compound; symmetry; method; remark; energy of mixing from Sc4CS3 and Lu4CS3 in the Cmmm structure [meV/atom]
ScLu3CS3; Amm2; TM; doubtful: it includes the strain energy of another functional's geometry; 9.972